DFT results

amorphous Al2O3 with 7.2 OH per nm², reaction MoCl5 → MoCl4* + Cl* at a full inhibitor layer of pivalic acid (bound by tBuCOOH + OH* → C5H9O2* + H2O; 3.6 per nm²), 1.11 nm² cell, gas at 10 Pa by transition-state theory on r²SCAN+rVV10 (remark: not checked against measurements; from a constrained structure, not a true saddle; one patch of a glass that a learned potential made; the final products' energy is unknown; the slab has a lower form; with estimated vibrations) -> log10 of the site-normalised net rate (s⁻¹) at 250 °C, parallel reactions not considered -33.2, log10 of the site-normalised net rate (s⁻¹) at 400 °C, parallel reactions not considered -26.3, log10 of the site-normalised net rate (s⁻¹) at 550 °C, parallel reactions not considered -21.9
methylated amorphous SiO2 (a model of SiOCH), with 2.8 Si-CH3 and 1.4 OH per nm², reaction O-H* + Ru(C6H6)(chd) → O-Ru(C6H6)(chd·H)* (Ru(C6H6)(chd) = (benzene)(1,3-cyclohexadiene)ruthenium) at a full inhibitor layer of bis(dimethylamino)dimethylsilane (bound by SiMe2(NMe2)2 + H* → SiC4H12N* + C2H7N; 0.7 per nm²), 1.45 nm² cell, gas at 10 Pa by transition-state theory on r²SCAN+rVV10 (remark: not checked against measurements; a spectator ligand has slipped on or left its metal; one patch of a glass that a learned potential made; the slab may have a lower form; with estimated vibrations) -> log10 of the site-normalised net rate (s⁻¹) at 150 °C, parallel reactions not considered -21.3, log10 of the site-normalised net rate (s⁻¹) at 250 °C, parallel reactions not considered -17.7, log10 of the site-normalised net rate (s⁻¹) at 350 °C, parallel reactions not considered -15.5
a-TiO<sub>2</sub> with an OH site density of 4.1 sites/nm², reaction O-H* + MoO2Cl2 → O-MoO2Cl* + HCl at a full inhibitor layer of acetylacetone (enol) (bound by Hacac + OH* → C5H7O2* + H2O; 2.0 per nm²), 1.46 nm² supercell, gas pressure 10 Pa by transition-state theory on HSE06-D3(BJ)//r²SCAN+rVV10 (remark: not checked against measurements; from a constrained structure, not a true saddle; one patch of a glass that a learned potential made; the products lie above the transition state; with estimated vibrations) -> log10 of the site-normalised net rate (s⁻¹) at 250 °C, parallel reactions not considered 4.2
bare Mo(110) slab, reaction [O]* + Mo(CO)6 → [O]Mo(CO)5* + CO at a full inhibitor layer of CF3COOH (bound by CF3COOH → C2OF3* + O* + ½ H2; 3.9 per nm²), 1.54 nm² supercell, gas pressure 10 Pa by transition-state theory on r²SCAN+rVV10 (remark: not checked against measurements; with estimated vibrations) -> log10 of the site-normalised net rate (s⁻¹) at 150 °C, parallel reactions not considered -21.6, log10 of the site-normalised net rate (s⁻¹) at 250 °C, parallel reactions not considered -18.2, log10 of the site-normalised net rate (s⁻¹) at 350 °C, parallel reactions not considered -15.8
amorphous HfO2 with 6.7 OH per nm², reaction O-H* + Hf(NMe2)4 → O-Hf(NMe2)3* + HNMe2 (Hf(NMe2)4 = tetrakis(dimethylamido)hafnium) at a full inhibitor layer of trimethoxy(phenyl)silane (bound by SiPh(OMe)3 + H* → SiC8H11O2* + CH4O; 2.5 per nm²), less one molecule per cell,, 1.19 nm² cell, gas at 10 Pa by transition-state theory on ωB97M-V//r²SCAN+rVV10 (remark: not checked against measurements; a higher saddle may lie on the way; a surface atom is drawn up, over an unknown barrier; an unconfirmed saddle; one patch of a glass that a learned potential made; the reference layer relaxed to a lower form; with estimated vibrations) -> log10 of the site-normalised net rate (s⁻¹) at 150 °C, parallel reactions not considered -4.7, log10 of the site-normalised net rate (s⁻¹) at 250 °C, parallel reactions not considered -4.7, log10 of the site-normalised net rate (s⁻¹) at 350 °C, parallel reactions not considered -4.8
hydroxylated m-ZrO<sub>2</sub>(-111) with 4.5 × 10¹⁴ bridging OH/cm², reaction O-H* + Ru(tmm)(CO)3 → O-Ru(CO)3(tmm·H)* (Ru(tmm)(CO)3 = tricarbonyl(trimethylenemethane)ruthenium) at a full inhibitor layer of butanethiol (bound by BuSH + OH* → C4H9S* + H2O; 3.0 per nm²), 1.33 nm² supercell, gas pressure 10 Pa by transition-state theory on ωB97M-V//r²SCAN+rVV10 (remark: not checked against measurements; other bonds change too; the product can fall back, so it assumes a further step that takes 1 s; with estimated vibrations) -> log10 of the site-normalised net rate (s⁻¹) at 150 °C, parallel reactions not considered -14.2, log10 of the site-normalised net rate (s⁻¹) at 250 °C, parallel reactions not considered -14.0, log10 of the site-normalised net rate (s⁻¹) at 350 °C, parallel reactions not considered -13.9
clean C54-TiSi<sub>2</sub>(001), reaction HfCl4 → HfCl3* + Cl* at a full inhibitor layer of ethanol (bound by EtOH → C2H5O* + H*; 5.1 per nm²), 1.57 nm² supercell, gas pressure 10 Pa by transition-state theory on rev-vdW-DF2//r²SCAN+rVV10 (remark: not checked against measurements; from a constrained structure, not a true saddle; other bonds change too; the inhibitors move aside, over an unknown barrier; the product can fall back, so it assumes a further step that takes 1 s; the slab has a lower form; the top may be a constrained point on the way into the layer; with estimated vibrations) -> log10 of the site-normalised net rate (s⁻¹) at 150 °C, parallel reactions not considered -17.8, log10 of the site-normalised net rate (s⁻¹) at 250 °C, parallel reactions not considered -17.0, log10 of the site-normalised net rate (s⁻¹) at 350 °C, parallel reactions not considered -16.5
bare Ru(0001) slab, reaction HfCl4 → HfCl3* + Cl* at a full inhibitor layer of CF3COOH (bound by CF3COOH → C2O2F3* + ½ H2; 6.3 per nm²), 1.57 nm² supercell, gas pressure 10 Pa by transition-state theory on optB88-vdW//r²SCAN+rVV10 (remark: not checked against measurements; the inhibitors move aside, over an unknown barrier; with estimated vibrations) -> log10 of the site-normalised net rate (s⁻¹) at 150 °C, parallel reactions not considered -25.4, log10 of the site-normalised net rate (s⁻¹) at 250 °C, parallel reactions not considered -20.7, log10 of the site-normalised net rate (s⁻¹) at 350 °C, parallel reactions not considered -17.4
bare Cu(111) slab, reaction Ru(EtCp)2 → C14H17Ru* + H* (by C-H scission; Ru(EtCp)2 = bis(ethylcyclopentadienyl)ruthenium) at a full inhibitor layer of butanethiol (bound by BuSH → C4H9S* + ½ H2; 6.1 per nm²), 1.48 nm² supercell, gas pressure 10 Pa by transition-state theory on r²SCAN+rVV10 (remark: not checked against measurements; a surface atom is drawn up, over an unknown barrier; from a constrained structure, not a true saddle; the final products' energy is unknown; with estimated vibrations) -> log10 of the site-normalised net rate (s⁻¹) at 150 °C, parallel reactions not considered -35.2, log10 of the site-normalised net rate (s⁻¹) at 250 °C, parallel reactions not considered -28.6, log10 of the site-normalised net rate (s⁻¹) at 350 °C, parallel reactions not considered -24.0
NH<sub>2</sub>/NH-terminated amorphous Si<sub>3</sub>N<sub>4</sub> (4.3 NH<sub>2</sub>/nm², 4.3 NH/nm²), reaction N-H* + TiBr4 → N-TiBr3* + HBr, 1.16 nm² supercell, gas pressure 10 Pa by transition-state theory on HSE06-D3(BJ)//r²SCAN+rVV10 (remark: r2SCAN+rVV10 missed its lab check on sticking probabilities; includes a surface proton's move; its edge-sharing tetrahedra may be unusually reactive; one patch of a glass that a learned potential made; the adsorbed by-product has given its proton to another atom; the saddle may be that of another motion; the slab has a lower form) -> log10 of the site-normalised net rate (s⁻¹) at 150 °C, parallel reactions not considered -2.6, log10 of the site-normalised net rate (s⁻¹) at 250 °C, parallel reactions not considered 0.4, log10 of the site-normalised net rate (s⁻¹) at 350 °C, parallel reactions not considered 2.4, log10 of the site-normalised net rate (s⁻¹) at 450 °C, parallel reactions not considered 3.6
amorphous Ta2O5 with 4.7 OH per nm², reaction O-H* + Ru(EtCp)(NC4H4) → O-Ru(NC4H4)* + EtCpH (Ru(EtCp)(NC4H4) = (ethylcyclopentadienyl)(pyrrolyl)ruthenium), 1.27 nm² cell, gas at 10 Pa by transition-state theory on rev-vdW-DF2//r²SCAN+rVV10 (remark: this method missed its lab check on sticking probabilities; one patch of a glass that a learned potential made; the product can fall back, so it assumes a further step that takes 1 s; the slab has a lower form; with estimated vibrations) -> log10 of the site-normalised net rate (s⁻¹) at 150 °C, parallel reactions not considered -16.5, log10 of the site-normalised net rate (s⁻¹) at 250 °C, parallel reactions not considered -10.2, log10 of the site-normalised net rate (s⁻¹) at 350 °C, parallel reactions not considered -7.2, log10 of the site-normalised net rate (s⁻¹) at 450 °C, parallel reactions not considered -5.9
bare W(110) slab, reaction HfCp(NMe2)3 → Hf(C5H5)(NMe2)2* + NMe2* (HfCp(NMe2)3 = (cyclopentadienyl)tris(dimethylamido)hafnium) at a full inhibitor layer of trimethylamine (bound by NMe3 → C3H8N* + ½ H2; 3.4 per nm²), less one molecule per cell,, 1.48 nm² supercell, gas pressure 10 Pa by transition-state theory on optB88-vdW//r²SCAN+rVV10 (remark: not checked against measurements; from a constrained structure, not a true saddle; the final products' energy is unknown; the inhibitors move aside, over an unknown barrier; with estimated vibrations) -> log10 of the site-normalised net rate (s⁻¹) at 150 °C, parallel reactions not considered -34.5, log10 of the site-normalised net rate (s⁻¹) at 250 °C, parallel reactions not considered -29.3, log10 of the site-normalised net rate (s⁻¹) at 350 °C, parallel reactions not considered -25.7
H-passivated Ge(100)-2×1 with each dimer atom bonded to one H, reaction BuSH → SBu* + H* (by S-H scission; BuSH = butanethiol), 1.28 nm² supercell, gas pressure 10 Pa by transition-state theory on rev-vdW-DF2//r²SCAN+rVV10 (remark: this method missed its lab check on sticking probabilities; the product can fall back, so it assumes a further step that takes 1 s) -> log10 of the site-normalised net rate (s⁻¹) at 150 °C, parallel reactions not considered -10.5, log10 of the site-normalised net rate (s⁻¹) at 250 °C, parallel reactions not considered -10.4, log10 of the site-normalised net rate (s⁻¹) at 350 °C, parallel reactions not considered -10.9, log10 of the site-normalised net rate (s⁻¹) at 450 °C, parallel reactions not considered -11.3
native oxide of molybdenum, modeled as amorphous MoO<sub>3</sub> with 4.1 OH per nm², reaction O-H* + MoO2Cl2 → O-MoO2Cl* + HCl at a full inhibitor layer of 3-hexyne (bound by hexyne + H* → C6H11*; 2.7 per nm²), 1.46 nm² supercell, gas pressure 10 Pa by transition-state theory on HSE06-D3(BJ)//r²SCAN+rVV10 (remark: not checked against measurements; from a constrained structure, not a true saddle; one patch of a glass that a learned potential made; the products lie above the transition state; the separated products may be too high; with estimated vibrations) -> log10 of the site-normalised net rate (s⁻¹) at 250 °C, parallel reactions not considered -4.6, log10 of the site-normalised net rate (s⁻¹) at 400 °C, parallel reactions not considered -3.8, log10 of the site-normalised net rate (s⁻¹) at 550 °C, parallel reactions not considered -3.2